Q: What does HSE give for KCe₂Cl₆ (space group C2/c, monoclinic)?
A: The calculated band gap is 1.21 eV.

Q: What does r²SCAN give for CaZnGaAl₂ (space group I4mm, tetragonal)?
A: The dip position in the reflection spectrum is 440 nm and the reflectivity at the dip wavelength is 56 %.

Task: estimate the r²SCAN result for Hf2Ru5SiB2 (space group P4/mbm).
Answer: bare conduction-electron plasma energy Ep 3.45 eV, lowest unscreened intraband plasma energy over electric-field directions 2.21 eV, energy of the lowest-lying plasmon 22.82 eV, solar absorptance of an opaque sample 52 %, fraction of daylight transmitted by a 10-nm-thick film 25 % and width of the hyperbolic region 0.00 eV

Task: estimate the r²SCAN result for MgTi₂FeIr₂Ga₂ (space group P-4m2, tetragonal).
Answer: formation energy from the elements -0.59 eV per atom

Q: What does r²SCAN give for Zr₂O (space group Pnnm, orthorhombic)?
A: The ρλ along the worst axis is 29.0 ×10⁻¹⁶ Ω m².

Task: estimate the r²SCAN result for MnCu₃Zn₁₂ (space group P4/mmm, tetragonal).
Answer: volume 13.3 Å³ per atom

Q: What does r²SCAN give for YCu2GeSi (space group I4mm)?
A: The formation energy from the elements is -0.59 eV per atom.

Task: estimate the r2SCAN+rVV10 result for C8H12MnN2O4S (space group Pmc21).
Answer: E(VB) − E(VB−1) in the spin channel of the valence-band maximum 0.04 eV